Crystal; System; Theory; Remark; Result
aqueous Sc-O scission with HF₂⁻ as the etching species (ScCl₂(H₂O)-OSc(OH)₂(H₂O) cluster for Sc₂O₃); 3 additional explicit water molecules, 1 M etchant, pathway in which the metal first binds the incoming group; ωB97M-V/SMD//B3LYP-D4; "this method missed its lab check; includes the metal's uptake of water; the metal may hold too few waters; forms with a further bridge, which can be much lower, were left out"; "E_rel(Int3) vs. separated reactants, bond unbroken, new non-aqua group on the metal -226.3 kJ mol⁻¹; electronic energy change from the isolated reactants to the fourth TS (cleavage of the scandium–oxygen bond) -206.4 kJ mol⁻¹; electronic energy ΔE of the product complex referenced to the free reactants -225.0 kJ mol⁻¹"
HO₂⁻-mediated cleavage of the Si-N bond of the silicon nitride cluster model Si(NH₂)(OH)₂-N(SiH₃)₂ in water, the O-O bond of HO₂⁻ staying intact; 3 added explicit waters, c(etchant) = 1 mol/L, along the associative path; ωB97M-V/SMD//B3LYP-D4; this method missed its lab check; "ΔE(IM3, adduct) relative to separated reactants -86.2 kJ mol⁻¹; electronic energy of TS4 (H transfer) relative to the separated reactants -39.2 kJ mol⁻¹; electronic energy ΔE of the fourth reaction intermediate (adduct) referenced to infinitely separated reactants -42.2 kJ mol⁻¹; electronic energy of TS5 (Si–N bond cleavage) relative to the separated reactants -40.1 kJ mol⁻¹; electronic energy ΔE of the product complex referenced to the free reactants -111.4 kJ mol⁻¹"